{"compound": "Ti(CH3)Cl3* → Ti(CH2)Cl3* + H* on the Al-terminated Al3Ti(110) surface with 7.1 CH3/nm² preadsorbed", "system": "supercell area of 1.4 nm²", "method": "RPBE//rev-vdW-DF2", "remark": "the layer has a lower arrangement that the search missed; the layer rearranges into a higher form than its reference, and a lower one may exist; the search may have missed a lower arrangement of the layer; the layer is metastable; a lower path may have been missed", "transition-state energy relative to the gas-phase reactant [eV]": 3.59}
{"compound": "SiH3SiHSiH3 adsorbed on Si-terminated MnP-type RhSi(011) (axes b < a < c) precovered with 4.4 CH2CHCH2 per nm²", "system": "supercell area of 1.58 nm²", "method": "optB88-vdW//rev-vdW-DF2", "remark": "the same calculation in rev-vdW-DF2 missed its lab check on clean surfaces; the layer rearranges into a higher form than its reference, and a lower one may exist; a pose with a barely broken bond is lower; an adsorbed state may be short-lived", "energy of formation from SiH4(g) and H2(g) [eV]": 0.21}
{"compound": "reaction Ru(Me-amd)2(CO)2* → Ru(CH3NC(CH3)NCH2)(Me-amd)(CO)2* + H* on Ru(0001) precovered with 12.6 Si per nm²", "system": "1.59 nm² cell, Me-amd: N,N'-dimethylacetamidinate", "method": "harmonic transition-state theory on RPBE//rev-vdW-DF2", "remark": "the layer has a lower arrangement that the search missed; the surface itself rearranges; the search may have missed a lower arrangement of the layer", "reactive sticking coefficient at 300 °C (log10)": -14.2}
{"compound": "amorphous LaAlO3", "system": "reaction Al-O + H2O → Al-OH + H-O of one molecule with one Al-O bond, at one 1.71 Å bond picked for a low transition state, with the attacked Al bonded to 4 O, and the leaving O to 1 Al and 2 La at angles of 128° and 130° to the bond", "method": "PBE0-D3(BJ) on r²SCAN+rVV10 geometries", "remark": "not checked against measurements; a learned potential made the glass; other bonds change too; the search is unsure in glasses with a metal; includes a lasting rearrangement of the glass", "pre-reaction complex (PRC) formation energy from the free gas molecule and the empty glass host [eV]": -0.38}
{"compound": "O vacancy with one H inside, in amorphous InGaSnZnO of composition In:Ga:Sn:Zn = 2:1:1:2", "method": "HISS", "remark": "a learned potential made the glass; not checked against measurements; leaves out levels buried in the valence band; some of its traps are shallow in r2SCAN, and may ionise in a larger cell", "standard deviation over sites of the occupied Kohn-Sham defect level, charge -1 [eV]": 0.45}
{"compound": "gaseous PtCl", "system": "name: platinum monochloride", "method": "G0W0@ωB97X-D3(BJ)//ωB97X-D3(BJ)", "remark": "not checked against measurements", "IE of occupied level 7, numbered from the top with degenerate levels merged [eV]": 13.5, "IE of occupied level 8, numbered from the top with degenerate levels merged [eV]": 24.0}
{"compound": "silicon", "system": "nearest-neighbor Ge_Si–Cu_i pair, charge 0, spin 1/2, about C2v symmetry, nucleus: Si with 4 Si at 2.36 to 2.39 Å and 1 Cu at 2.71 Å, 2.71 Å from the atom with the most spin", "method": "HSE06", "remark": "probably depends on the cell's size; the isotropic part lacks core polarization", "isotropic hyperfine constant a(²⁹Si) [MHz]": -25.5, "anisotropic ²⁹Si hyperfine constant b (A∥ = a + 2b) [MHz]": -0.31}
{"compound": "bare Rh(111) surface", "system": "ordered monolayer of the amine C18H39N (R-NH2 → RNH2*, R = octadecyl), 5.36 molecules/nm², 1 per cell", "method": "rev-vdW-DF2", "remark": "not checked against measurements", "per-molecule reaction energy ΔEr (from the uncoated surface and gaseous reactant, ΔEr < 0 favorable) [eV]": -2.34, "reaction energy per unit area relative to the uncoated surface and gas-phase molecules (negative = favorable) [eV/nm²]": -12.5, "bare-substrate work function [eV]": 5.46}
{"compound": "bulk GaSb (F-43m) in which 1.56% of the gallium sites are occupied by magnesium (impurity density 2.7×10²⁰ cm⁻³)", "system": "neutral dopant repeated periodically, cell clamped at the dopant-free r2SCAN+rVV10 lattice, SO coupling ignored", "method": "r²SCAN", "remark": "not checked against measurements", "theoretical host bandgap before doping [eV]": 0.506}
{"compound": "nickel disilicide", "space_group": "Fm-3m, No. 225", "system": "Rh diffusion by exchange with a vacancy, occupying the Si lattice site, associated with a missing Si atom", "method": "r²SCAN", "q_Bader(Rh) at the transition state [e]": -1.81, "magnetic moment of Rh at the transition state [μB]": 0, "saddle-point relaxation volume [Å^3]": -5.0, "shortest Rh–Si separation in the transition-state geometry [Å]": 2.25, "shortest Rh–Ni separation in the transition-state geometry [Å]": 2.63}
{"compound": "Q³ α-cristobalite SiO2(101) surface (4.9 SiOH nm⁻²)", "system": "band of the Si-O stretch of OH bonded to Si (mixed with the bend of OH bonded to Si; motion of the slab's own bonds; the higher in wavenumber of 2 such; one mode per cell) at the reacting site after the step O-Hf(C5H5)(NMe2)2* → O-HfH(C5H5)(NMe2)* + MeN=CH2 (earlier: HfCp(NMe2)3 binds at O-H and loses NMe2 as HNMe2), 1.6 nm² surface cell", "method": "r²SCAN+rVV10", "remark": "such values missed their lab check in r2SCAN+rVV10; the product may have lower forms", "harmonic frequency ω [cm⁻¹]": 986}
{"compound": "aqueous oxidation of the Ge-Si bond of GeH2-Si on an edge of a ten-atom cage cut from silicon and capped with H, as on a (100) face, with Si elsewhere (a cluster model of SiGe) by H2O2", "system": "microsolvated by 3 additional H2O, c(etchant) = 1 mol/L, oxidation in multiple steps", "method": "ωB97M-V/SMD//B3LYP-D4", "remark": "this method missed its lab check; in ωB97M-V/SMD it lies below a neighboring minimum, so is no barrier from that side", "Gibbs free energy of the first transition state (Si-O bond formation and 2 H transfers) relative to the separated reactants at 25 °C [kJ/mol]": 97.1}
{"compound": "aqueous conversion of [LaBr(H2O)7]²⁺ (square antiprismatic, singlet) to [LaBr(H2O)9]²⁺ (bicapped square antiprismatic, singlet)", "system": "equation balanced using liquid H2O", "method": "r²SCAN-D4/SMD//B3LYP-D4 with no outer waters", "remark": "not checked against measurements", "standard-state Gibbs free energy change (25 °C) [kJ/mol]": 12.0}
{"compound": "amorphous In-Ga-Zn oxide (In:Ga:Zn = 2:3:1)", "system": "Ga atom (bonded to 4 O; to 5 O without the defect; 2.41 Å from the defect) at an O vacancy (charge 0; the missing O was bonded to 1 In and 2 Ga; nearest metals Ga at 1.5 Å, In at 1.9 Å, Ga at 2.4 Å, Ga at 3.3 Å and Ga at 3.7 Å)", "method": "r²SCAN", "remark": "such values missed their lab check; a learned potential made the glass", "gallium-71 quadrupolar coupling C_Q [MHz]": -18.8, "asymmetry parameter of the nuclear quadrupole interaction": 0.69}
{"compound": "Os2Al3", "space_group": "I4/mmm", "system": "free-standing 1.76 nm thick (110) film, 8 atomic layers", "method": "PBEsol on rescaled r²SCAN geometries", "remark": "not checked against measurements", "energy per atom relative to the bulk crystal at 0 K [eV atom⁻¹]": 0.232, "excess energy normalized by the nominal surface area at 0 K [J m-2]": 2.40}
{"compound": "Si-O bond breaking by HF2⁻(aq) in SiO2 modeled as a SiF3-OSiF3 cluster", "system": "3 additional explicit water molecules, 1 M etchant, associative mechanism", "method": "ωB97M-V/C-PCM//B3LYP-D4", "remark": "this method missed its lab check; the change with temperature is unreliable; rough, as its top isn't a saddle", "log10 of the per-bond transition state theory rate in s⁻¹ at 80 °C in 1 M etchant": 6.9}
{"compound": "amorphous multicomponent oxide with In, Ga and Zn cations in a mole ratio of 4:1:1", "system": "In atom (neighbours O at 2.13, 2.13, 2.18, 2.21 and 2.23 Å; H at 1.86 Å; nearest metal Ga at 3.13 Å; 1.86 Å from the defect) at an O vacancy with one H 4.1 Å away (charge -1; as H on metal; the missing O was bonded to 3 In and 1 Ga; the metals nearest to the vacant site are In at 1.6 Å, In at 1.7 Å, In at 2.5 Å, In at 3.3 Å and In at 3.4 Å)", "method": "LAK ΔSCF on r²SCAN geometries", "remark": "not checked against measurements; a learned potential made the glass; it may ionize in a larger cell; metals trap two of the electrons, and in HSE06 such forms are almost never as stable as charge +1; without the cell's charged background, about 0.2 eV higher per unit of positive charge", "XPS chemical shift ΔEb of the In 3d level relative to its mean in the defect-free film [eV]": -0.25}
{"compound": "AlN(0001), with three F for every four top Al atoms", "system": "O atom (bonded to H and C, and to Al of the surface; donating an H bond to F) of intact adsorbed acetic acid, coverage 1.00 per nm²", "method": "r²SCAN ΔSCF on r²SCAN+rVV10 geometries", "remark": "its lab check passed, but had no case like this; the slab has an unscreened polarization field; the slab's own field lowers the top's lines by roughly 0.55 eV against the substrate's; a bond of the surface opens", "O 1s core ionization energy (relative to the vacuum level of the surface with no adsorbate, calibrated using one experimental peak) [eV]": 541.33}
{"compound": "amorphous indium zinc oxide with an atomic In:Zn ratio of 2:1", "system": "Zn atom (neighbours O at 1.97, 2.00, 2.08, 2.12 and 2.19 Å; nearest metal Zn at 2.91 Å), defect-free, melt-quenched sample 5", "method": "r²SCAN", "remark": "not checked against measurements; a learned potential made the glass", "Zn 1s XPS binding energy shift (initial-state approximation) referenced to the mean of all Zn sites in the defect-free film [eV]": 0.09}
{"compound": "HCl on the Al/Cu-terminated (101) facet of the θ phase of CuAl2", "method": "r²SCAN+rVV10//rev-vdW-DF2", "remark": "the same calculation in rev-vdW-DF2 missed its lab check on binding energies", "harmonic free energy of adsorption at 10 Pa and 200 °C [eV]": 0.70, "harmonic free energy of adsorption at 10 Pa and 300 °C [eV]": 0.90, "harmonic free energy of adsorption at 10 Pa and 400 °C [eV]": 1.09}
{"compound": "monoclinic hafnium dioxide", "space_group": "P2_1/c, No. 14", "system": "nearest-neighbor Al_Hf–V_O pair, 3-coordinate O site, mean O–Hf bond length 2.08 Å, spin-only moments 0 μB (charge +1) and 1 μB (charge 0)", "method": "r²SCAN", "mass-weighted structural difference ΔQ = (Σ mi ΔR_i²)^½ between charge states +1 and 0 [amu^½ Å]": 3.38, "ΔR_max between charge states +1 and 0 [Å]": 0.22}
{"compound": "polar orthorhombic (Pca21) ZrO2 with Al on 6.25% of the cation sites and compensating vacancies on 1.56% of the O sites, with the dopants filling adjacent cation planes in turn, normal to the polar phase's c axis", "system": "stress-free, Zr30Al2O63 cell, single domain, axis 1 the long one and 3 along the polarization as counted from fluorite", "method": "LDA", "remark": "not checked against measurements", "piezoelectric tensor component e33 [C/m2]": -1.56, "piezoelectric tensor component e31 [C/m2]": -1.19, "piezoelectric tensor component e32 [C/m2]": -1.58, "piezoelectric tensor component e15 [C/m2]": -0.14, "piezoelectric tensor component e24 [C/m2]": 0.81}
{"compound": "tetragonal barium titanium oxide", "space_group": "P4mm, No. 99", "system": "Ir_Ti", "method": "r²SCAN with HSE06 band edges", "remark": "the perfect host is probably unstable at 0 K; a charge may not be stable", "zero-phonon line energy E_ZPL for capture of a hole by the defect with charge 0 [eV]": 1.71, "reorganization energy for hole capture by the q = 0 defect [eV]": 0.79, "avg. phonon energy (h⁺ capture at q = 0) [meV]": 66, "lower bound on the Huang–Rhys factor S for hole capture in charge state 0": 11.9, "classical hole capture barrier (q = 0) [eV]": 0.27, "emission bandwidth at 300 K for hole capture by a center of charge 0 [eV]": 0.58}
{"compound": "one additional C atom incorporated in an amorphous Ti42C17N41 matrix", "system": "in one cell, at the most stable site, with nearby atoms N 1.33, C 1.45, Ti 2.11, Ti 2.38, Ti 2.60, Ti 2.67 Å away", "method": "r²SCAN", "remark": "a most stable site has a host atom moved to another place, and a lower one may have been missed; a learned potential made the glass", "frequency of the lowest of three localized C vibrations with the host held fixed [cm⁻¹]": 358, "frozen-host C vibrational frequency ν2 (second of three in ascending order) [cm⁻¹]": 596, "ν_max of the three C modes (host fixed) [cm⁻¹]": 1097}